| compound | symmetry | case | theory | remark | result |
|---|---|---|---|---|---|
| TaNbO5 | P21/m | P substituting for O (next to 1 Nb and 1 Ta), 1 in 20 | DFT (PBEsol) | - | net spin moment of the cell 1 μB; largest spin moment on one atom 0.894 μB |
| HgZnSeTe | R3m | Cu substituting for Zn, 1 in 7 | HSE06 hybrid DFT | doubtful | net spin moment of the cell 2.999 μB |
| In2GaAlN4 | I-4 | Cd substituting for Ga, 1 in 4 | DFT (PBE) | doubtful | net spin moment of the cell 0.333 μB; largest spin moment on one atom 0.059 μB |
| Hf2GeSiO8 | I-4, no. 82 | vanadium on the hafnium site (site 2 of 2), on 1 of 4 sublattice sites | LDA+U | - | net spin moment of the cell 1 μB; largest spin moment on one atom 1.074 μB |
| ordered BaI0.25Cl1.75 | Pm, no. 6 | neutral missing chlorine atom (site 6 of 7), 24-atom supercell | PBEsol+D3(BJ) | doubtful: a missing or small moment may come from starting with too little spin, or none | net spin moment of the cell 0.000 μB; largest spin moment on one atom 0.000 μB |
| ZnCd3O4 | P-43m | neutral Cd vacancy, 32-atom cell | r2SCAN meta-GGA | - | net spin moment of the cell 2 μB; largest spin moment on one atom 0.278 μB |
| Li16Nb2N8O | R-3 | neutral N vacancy (site 1 of 2), 27-atom cell | DFT (PBE) | - | net spin moment of the cell 0.999 μB; largest spin moment on one atom 0.296 μB |
| Ga2TeSe | P-6m2 | neutral Ga-on-Se antisite, 32-atom cell | PBE+D3(BJ) | doubtful: the moment doesn't fit the electron count, so bands are partly filled on this k-mesh | net spin moment of the cell 0.555 μB; largest spin moment on one atom 0.074 μB |
| In2GaP3 | P3m1, no. 156 | silicon on the phosphorus site (site 5 of 6), 16.7% Si doping | LAK | doubtful | net spin moment of the cell 0.110 μB; largest spin moment on one atom 0.031 μB |
| PbSO3 | P21/m | Ga substituting for Pb, 1 in 6 | r2SCAN meta-GGA | - | net spin moment of the cell 1 μB; largest spin moment on one atom 0.452 μB |
| PbSiC2 | P-4m2, no. 115 | neutral missing silicon atom, 32-atom supercell | r2SCAN meta-GGA | - | net spin moment of the cell 3.968 μB; largest spin moment on one atom 0.404 μB |
| cubic perovskite KMgF3 | Pm-3m, no. 221 | bismuth on the magnesium site, on 1 of 7 sublattice sites | DFT (PBE) | - | net spin moment of the cell 1 μB |
| Li2TiMoO6 | R3, no. 146 | zinc on the lithium site (6-fold site), 12.5% Zn doping | DFT (PBE) | doubtful | net spin moment of the cell 1 μB; largest spin moment on one atom 0.103 μB |
| Sr2SbCl | P3m1, no. 156 | neutral missing strontium atom (6-fold site), 36-atom supercell | DFT (PBEsol) | doubtful: the moment doesn't fit the electron count, so bands are partly filled on this k-mesh | net spin moment of the cell 0.519 μB; largest spin moment on one atom 0.057 μB |
| InGa2N3 | P3m1, no. 156 | carbon on the nitrogen site (site 2 of 6), on 1 of 18 sublattice sites | DFT (PBE) | doubtful | net spin moment of the cell 0.246 μB; largest spin moment on one atom 0.037 μB |
| MgCdZn4O6 | P3m1, no. 156 | neutral missing zinc atom (site 2 of 4), 36-atom supercell | DFT (PBE) | doubtful: the moment doesn't fit the electron count, so bands are partly filled on this k-mesh | net spin moment of the cell 1.535 μB; largest spin moment on one atom 0.298 μB |
| ordered Ge0.5Si2.5N4 | I-4, no. 82 | neutral missing nitrogen atom (next to 1 Ge and 2 Si), 28-atom supercell | RPBE | - | net spin moment of the cell 0.999 μB; largest spin moment on one atom 0.160 μB |
| zincite (ZnO) | - | phosphorus on the oxygen site, on 1 of 18 sublattice sites | DFT (PBEsol) | - | net spin moment of the cell 1 μB; largest spin moment on one atom 0.224 μB |
| ordered Sn0.5Ge0.5O2 | P2/c, no. 13 | neutral missing tin atom, 24-atom supercell | r2SCAN meta-GGA | - | net spin moment of the cell 4 μB |
| GaZnInO4 | R3m | N substituting for O (next to 1 Ga and 3 In), 1 in 16 | DFT-LDA | - | net spin moment of the cell 1 μB; largest spin moment on one atom 0.550 μB |
| Mo2SSe3 | P-6m2 | I substituting for Se (site 1 of 3), 16.7% I | DFT-LDA | doubtful | net spin moment of the cell 0.000 μB; largest spin moment on one atom 0.000 μB |
| cubic perovskite BaZrO3 | - | iron on the zirconium site, 14.3% Fe doping | DFT (PBE) | doubtful: the run may have ended in a false, metastable or unconverged electronic or spin state | net spin moment of the cell 2 μB; largest spin moment on one atom 1.819 μB |
| cubic BaF2 | Fm-3m, no. 225 | yttrium on the barium site, on 1 of 8 sublattice sites | AM05 | doubtful | net spin moment of the cell 0.111 μB; largest spin moment on one atom 0.015 μB |
| ordered AlP0.5As0.5 | R3m, no. 160 | neutral missing aluminum atom (next to 1 As and 3 P), 28-atom supercell | TPSS | - | net spin moment of the cell 2.93 μB; largest spin moment on one atom 0.258 μB |
| In2GaN3 | P3m1, no. 156 | zinc on the indium site (site 1 of 2), on 1 of 8 sublattice sites | HSE06 hybrid DFT | doubtful | net spin moment of the cell 0.000 μB; largest spin moment on one atom 0.000 μB |
| ScInAl4N6 | Cm, no. 8 | lead on the aluminum site (site 2 of 2), on 1 of 12 sublattice sites | DFT (PBEsol) | - | net spin moment of the cell 0.926 μB; largest spin moment on one atom 0.139 μB |
| HfSiN2O | P21, no. 4 | gallium on the silicon site, on 1 of 6 sublattice sites | DFT (PBE) | doubtful: the moment doesn't fit the electron count, so bands are partly filled on this k-mesh | net spin moment of the cell 0.862 μB; largest spin moment on one atom 0.143 μB |
| SrC2N2S2 | C2/c, no. 15 | yttrium on the strontium site, on 1 of 4 sublattice sites | DFT (PBE) | doubtful | net spin moment of the cell 0.498 μB; largest spin moment on one atom 0.135 μB |
| Al7InP6As2 | C2, no. 5 | ruthenium on the aluminum site (site 4 of 4), on 1 of 14 sublattice sites | DFT (PBE) | doubtful | net spin moment of the cell 0.986 μB; largest spin moment on one atom 0.387 μB |
| Li2CuO2 | C2/m, no. 12 | iron on the copper site, on 1 of 5 sublattice sites | DFT-LDA | - | net spin moment of the cell 2.498 μB; largest spin moment on one atom 2.353 μB |
| ScGa2Al3N6 | Cm, no. 8 | neutral missing nitrogen atom (site 3 of 6), 36-atom supercell | DFT (PBEsol) | - | net spin moment of the cell 1 μB; largest spin moment on one atom 0.124 μB |
| MnBi2Se4 | P-1, no. 2 | tin on the bismuth site (7-fold site), on 1 of 8 sublattice sites | r2SCAN meta-GGA | not the ground state | net spin moment of the cell 19 μB; largest spin moment on one atom 4.380 μB |